Simulation summary

With HSE06, we obtain for monoclinic In3AlP2Sb2 (#6) a V/N of 28 Å^3/atom. With MACE-MPA-0 (machine-learned potential), we obtain for TiTaGaC (P-3m1) (+3% biaxial strain in the (0001) plane) an elastic strain energy of 24.25 meV atom⁻¹ and an average in-plane normal stress (+ tensile, − compressive) of 8.734 GPa. Calculations on orthorhombic HfPt5 (#65) with HSE06 (remark: without LO-TO splitting) yield an ω_max(Γ) of 176 1/cm. With r²SCAN, we obtain for tetragonal Zr3Au (#123) a Debye temperature (elastic) of 268.3 K.